Calculated properties

Calculations on Cu3TaSe2STe (Cm) with r2SCAN+D3(BJ) (remark: doubtful: it includes the strain energy of another functional's geometry) yield an energy of mixing from Cu3TaS3Te and Cu3TaSe3Te in the R3m structure of -0.520 meV/atom.